Q: What does HSE give for Hf on In's site next to Mg on In's site in bixbyite In2O3 (Ia-3) (charge +1, spin 1/2, on the In site with 6 O at a mean 2.18 Å and the In site with 6 O at a mean 2.19 Å, about C1 symmetry, nucleus: O with 4 In at 2.13 to 2.32 Å, 2.66 Å from the atom with the most spin)?
A: The a_iso(¹⁷O) is -16.7 MHz, the ¹⁷O anisotropic HFCC A_aniso (A∥ = A_iso + 2A_aniso) is -20.2 MHz, the ¹⁷O quadrupole coupling constant is -1.80 MHz, the EFG asymmetry parameter η is 0.44, the local spin population from Voronoi analysis is 0.115 electrons and the PAW-sphere s spin population of the atom is 0.003 electrons.

Q: What does r²SCAN give for Zn migration by the vacancy mechanism in Ta2C (P-3m1) (on Ta's site, paired with a vacancy of Ta) (remark: not checked against measurements)?
A: The solute–vacancy binding energy (positive = attractive) is 0.79 eV.

Task: estimate the r²SCAN on HSE06 geometries result for the complex formed by a N atom occupying an O lattice site and a Si atom occupying an Y lattice site in cubic yttrium oxide (Ia-3) (charge +3, spin 1/2, on the Y site with 6 O at a mean 2.28 Å, about C1 symmetry, nucleus: O with 1 N at 1.38 Å and 3 Y at 2.30 to 2.55 Å, 1.38 Å from the atom with the most spin).
Answer: ¹⁷O quadrupole coupling constant -11.8 MHz and local spin population from Voronoi analysis 0.194 electrons

Q: What does LAK on r²SCAN geometries give for an In atom (bonded to 6 O; 3.71 Å from the defect) at interstitial H (charge -1; as H on metal; nearest metals In at 1.8 Å, Ga at 2.3 Å, In at 2.9 Å, In at 2.9 Å and In at 3.7 Å) in a-InGaZnO (In:Ga:Zn = 10:1:1) (remark: such values missed their lab check, which had only other elements; a learned potential made the glass; usually not the lowest form at this charge)?
A: The indium-115 quadrupolar coupling C_Q is 384 MHz.

Q: What does PBEsol on r²SCAN geometries give for an extra In atom in amorphous W4N (relaxed from the largest voids, mean over sites) (remark: the same calculation in r2SCAN missed its lab check; a learned potential made the glass; a lower path may be missing; other atoms move most in some hops; an estimate, as the glass settled further at some sites; single hops understate the barrier to diffusion)?
A: The solution energy at the saddle point of the lowest-barrier hop, relative to bulk In is 4.23 eV.

Q: What does DD-PBE0 on HSE06 geometries give for Ca on Ga's site next to Zn on Ga's site in wurtzite GaN (P63mc) (charge -1, spin 1/2, about Cs symmetry, nucleus: Zn with 4 N at 2.00 to 2.03 Å, part of the defect, 2.03 Å from the atom with the most spin) (remark: the isotropic part lacks core polarization)?
A: The isotropic part of the zinc-67 hyperfine coupling is -22.7 MHz and the ⁶⁷Zn dipolar hyperfine coupling T (A∥ = a_iso + 2T) is 3.03 MHz.

Task: estimate the HSE06 on r²SCAN geometries result for a Zn atom (bonded to 5 O; to 4 O without the defect; 3.67 Å from the defect) at interstitial H (charge -1; as H on metal; nearest metals Zn at 1.6 Å, Ga at 2.2 Å, Ga at 2.6 Å, Ga at 3.0 Å and Zn at 3.1 Å) in a-InGaZnO (In:Ga:Zn = 1:1:4) (remark: such values missed their lab check; a learned potential made the glass; usually not the lowest form at this charge; includes a lasting rearrangement of the glass).
Answer: nuclear quadrupole coupling constant C_Q of ⁶⁷Zn 9.0 MHz

Q: What does r²SCAN + T-matrix and Boltzmann transport give for a Re atom occupying a Mg lattice site in magnesium oxide (Fm-3m) (-1 charge state, 1 × 10²⁰ defects per cm³, excluding phonon scattering by free carriers) (remark: this method missed its lab check on dopants that give free carriers; the defect's scattering is probably a little low)?
A: The lattice thermal conductivity κ_L at 300 K including only the force-constant perturbation of the defect is 37.8 W/mK.

Task: estimate the HSE result for Li on Ge's site in alpha-quartz GeO2 (P3121) (with the pure elements as reservoirs) (remark: not checked against measurements).
Answer: E_form at the VBM (q = -2) 13.19 eV and E_form at the VBM (q = -3) 17.88 eV

Q: What does ωB97M-V/SMD//B3LYP-D4 give for HF2⁻-induced Si–Si cleavage of Si(SiH3)F2-SiH3 in water (cluster model for Si) (4 extra explicit H2O, [etchant] = 1 M, associative pathway) (remark: this method missed its lab check; the change with temperature is unreliable)?
A: The Gibbs free energy barrier at 80 °C (largest rise from the reactants or any preceding minimum) is 59.8 kJ/mol and the base-10 logarithm of the per-bond Eyring rate in s⁻¹ at 80 °C and an etchant concentration of 1 mol L⁻¹ is 4.0.

Task: estimate the CCSD(T)//ωB97X-D3(BJ) result for gaseous TiCpF2 (name: (cyclopentadienyl)difluorotitanium) (remark: not checked against measurements; a ground state's spin is unsure).
Answer: electron affinity (adiabatic) 0.48 eV and vertical detachment energy of the anion 0.87 eV

Q: What does GGA-PBEsol give for the band of the Si-O stretch of O bonded to Hf and Si (mixed with the C-C stretch of CH3 bonded to C; one mode per cell) at the reacting site after the step O-H* + Hf(NEt2)4 → O-Hf(NEt2)3* + HNEt2 on (101) surface of α-cristobalite SiO2 with 4.9 Q³ silanols/nm² (1.6 nm² supercell) (remark: the product may have lower forms)?
A: The d_avg of the bonds involved in the stretching mode is 1.604 Å.

Q: What does r²SCAN on HSE06 geometries give for a Tc atom occupying a Ti lattice site in rutile (titanium dioxide) (charge +2, spin 1/2, about C2 symmetry, nucleus: Tc with 6 O at 1.74 to 2.12 Å, part of the defect and with the most spin) (remark: not checked against measurements)?
A: The C_Q(⁹⁹Tc) is -57.9 MHz.

Task: estimate the r²SCAN+rVV10 result for polar orthorhombic (Pca21) Hf0.5Zr0.5O2 with N on 3.12% of the anion sites and compensating vacancies on 1.56% of the O sites ((001) film at -2% biaxial strain, one quasi-random Hf16Zr16O61N2 cell) (remark: not checked against measurements).
Answer: a 5.143 Å, cell parameter b 4.941 Å and lattice constant c 5.150 Å

Q: What does HSE06 ΔSCF on r²SCAN+rVV10 geometries give for a surface Ga atom (bonded to 5 O; 1.8 Å below the adsorbate-free surface's top heavy atom) beside reacted SiH2I2 (split into SiH2 (on O) and 2 × I (on Ga)) on adsorbate-free β-Ga2O3(010) (adsorbate coverage of 0.73 per nm²) (remark: its lab check passed, but had no case like this; the surface is metastable, as it has a lower form; its calibration, in a metal, may not carry over; other products may be lower)?
A: The E_B(Ga 2p3/2) (adsorbate-free surface E_vac = 0, calibrated to one experimental line) is 1123.97 eV.

Task: estimate the HSE result for an Ag interstitial in Mg3CdTe4 (P-43m) (ordered phase of the alloy).
Answer: closest silver–tellurium distance, charge state +1 2.84 Å

Task: estimate the ωB97M-V/SMD//B3LYP-D4 with 12 explicit outer waters result for the aqueous equilibrium [ReO3(OH)(H2O)] + C2H5NO2 ⇌ [ReO3(C2H4NO2)(H2O)] + H2O (ligand, in any protonation state: glycinate) (remark: not checked against measurements, and ωB97M-V/SMD's mean absolute error on binding constants is 2.5 log units; a species may have a lower form).
Answer: log K value for the reaction at 25 °C 2.9 and standard Gibbs free energy of reaction at 25 °C -16.5 kJ/mol

Q: What does LC-ωPBE give for a Ge dangling bond (backed by two Si and one Ge) near the interface of SiO2 on relaxed Si0.25Ge0.75(001) (1.4 Å into the Si0.25Ge0.75 from interface 1, total charge 0, reaction: Ge• + NH3 → Ge-NH2 + H) (remark: one path at one site in one model; the bonds that change differ from those named; the released atom ends up bonded, not free; an end point may not be fully relaxed; the path dips below its start; not checked against measurements)?
A: The E_a (forward) is 1.58 eV.

Task: estimate the r²SCAN result for the Mn-Mn pair (Mn on Al's site) in RuAl (Pm-3m) (CsCl type structure, 108-site supercell, 4.23 Å apart, on lattice sites 4.22 Å apart, sharing 2 host neighbours, antiparallel moments) (remark: not checked against measurements).
Answer: E_↑↑ − E_current 0.008 eV

Task: estimate the rev-vdW-DF2//r²SCAN+rVV10 result for the reaction Al(hfac)* + 2 F* → Al vacancy + AlF2(hfac)(g) at a top Al atom (originally bonded to 6 F) on α-AlF3(01-12) at its sixfold site (1.92 nm² cell) (remark: not checked against measurements).
Answer: E_des of the etch product 4.87 eV

Task: estimate the r²SCAN result for a Zn atom (bonded to 4 O; 3.40 Å from the defect) at interstitial H (charge -1; as H on metal; nearest metals Zn at 1.7 Å, Ga at 1.7 Å, Ga at 2.7 Å, Zn at 2.8 Å and Zn at 3.1 Å) in amorphous Ga-Zn oxide (Ga:Zn = 1:2) (remark: not checked against measurements; a learned potential made the glass; usually not the lowest form at this charge; without the cell's charged background, about 0.2 eV higher per unit of positive charge; with the core hole its sign may differ).
Answer: initial-state ΔBE(Zn 1s) vs. the Zn mean in the defect-free film -0.31 eV and initial-state Zn 1s core-level shift (CLS) from the same atom's binding energy in the pristine structure 0.05 eV

Q: What does r²SCAN+rVV10//rev-vdW-DF2 give for the reaction Zr(MeCp)(CH3)* → Zr(MeCp)* + CH3* on Si-terminated ZrSi2(021) (axes c < a < b) (remark: the same calculation in rev-vdW-DF2 missed its lab check)?
A: The reaction barrier measured from the adsorbed reactant is 0.22 eV.

Q: What does RPBE on r²SCAN geometries give for Ti impurity in tungsten (Pm-3n) (remark: the same calculation in r2SCAN missed its lab check on differences between solutes)?
A: The equilibrium E_a for diffusion via vacancies, from the ground-state site is 6.35 eV.

Q: What does rev-vdW-DF2//r²SCAN+rVV10 give for the reaction Mg* + 2 Cl* + CH3SH(g) → Mg vacancy + MgCl(SCH3)(g) + HCl(g) at a top Mg atom (originally bonded to 5 Cl) on MgCl2(10-14) (1.56 nm² cell) (remark: r2SCAN+rVV10 missed its lab check on which materials etch)?
A: The total reaction energy per atom removed is 3.91 eV.

Q: What does TASK give for a Ga vacancy near the interface of Al2O3 on As-terminated In0.5Ga0.5As(001) (2.4 Å into the In0.5Ga0.5As from interface 1, the upper As-terminated (001) face of In0.5Ga0.5As against Al2O3, at a site bonded to 4 As) (remark: one site in one model; the defect moves or rebonds away from this site; includes a wider rearrangement of the stack; not converged with the cell's size; the same calculation in HSE06 missed its lab check)?
A: The thermodynamic charge-state transition energy (+1/-1) from the valence band top of In0.5Ga0.5As is 0.10 eV.

Q: What does HSE give for a regular Si-Si bond with added H near the interface of SiO2 on Si0.75Ge0.25(001) strained to Si (1.6 Å into the Si0.75Ge0.25 from interface 1) (remark: one site in one model; its depth differs with its charge)?
A: The net spin moment of the cell at charge -1 is 0.00 Bohr magnetons, the shortest bond length of the H atom, to Si, charge state -1 is 1.528 Å and the IAO charge on the hydrogen atom (q = -1) is -0.21 e.

Q: What does ωB97X-D3(BJ) give for the gas-phase insertion Ru(CH3)Cp(CO)2 + SiF2 → Ru(SiF2CH3)Cp(CO)2?
A: The d(Ru–C) of the broken bond in the product is 3.63 Å, the Mayer's bond order for the ruptured ruthenium-carbon bond in the reaction product is 0.00, the length of the newly formed Ru–Si bond in the product is 2.32 Å, the product Mayer bond order for the newly created Ru–Si bond is 0.90, the length of the newly formed Si–C bond in the product is 1.86 Å and the product Mayer bond order for the newly created Si–C bond is 1.15.

Q: What does PBEsol ΔSCF on r²SCAN+rVV10 geometries give for a surface Co atom (bonded to 7 Si, and to Cl of the adsorbate; 0.4 Å below the adsorbate-free surface's top heavy atom) beside intact adsorbed MoOCl4 on bare CoSi2(111), ending in a Si-Co-Si trilayer (coverage 0.91 per nm²) (remark: its lab check passed, but had no case like this; partly dissociated, with a bond stretched by over 18%; at best metastable, as a reacted form is lower)?
A: The Co 2p3/2 relative binding energy (substrate line set to zero) is -0.25 eV.

Task: estimate the r²SCAN result for a vanadium atom occupying a Hf lattice site in hafnium silicate (I4_1/amd) (total spin moment of 0 μB in the +1 charge state and 1 μB in the 0 charge state) (remark: such energies were too low in their lab check).
Answer: vertical emission energy for recombination of a conduction band electron with the defect in charge state +1 4.20 eV, vertical excitation energy from the defect level to the CBM, initial charge state 0 5.71 eV, E_em^vert (h⁺ capture, initial q = 0) 0.28 eV and vertical optical transition energy for hole ionization at q = +1 1.79 eV

Task: estimate the RPBE on r²SCAN geometries result for Re on Ta's site in TaSi2 (P6222) (rich limits set by the pure elements or spontaneous vacancies, ignoring other compounds) (remark: not checked against measurements).
Answer: solution energy of Re under Ta-rich conditions, relative to bulk Re 0.82 eV and solution energy of Re under Si-rich conditions, relative to bulk Re -0.52 eV

Task: estimate the r²SCAN result for an O atom (bonded to 1 In, 1 Ga and 1 Zn; 3.31 Å from the defect) at an O vacancy holding one H (charge -1; as H on metal; the missing O was bonded to 2 In and 2 Zn; nearest metals Zn at 1.8 Å, Zn at 2.0 Å, In at 2.1 Å, In at 2.6 Å and Zn at 3.8 Å) in amorphous-phase InGaZnO4 (remark: not checked against measurements; a learned potential made the glass; it may ionize in a larger cell; metals trap two of the electrons, and in HSE06 such forms are almost never as stable as charge +1; without the cell's charged background, about 0.2 eV higher per unit of positive charge; with the core hole its sign may differ).
Answer: initial-state ΔBE(O 1s) vs. the O mean in the defect-free film -0.74 eV and initial-state O 1s core-level shift (CLS) from the same atom's binding energy in the pristine structure -0.01 eV

Task: estimate the r²SCAN+rVV10 result for an Ag adatom on Al(110).
Answer: energy change on exchange with a surface atom -0.151 eV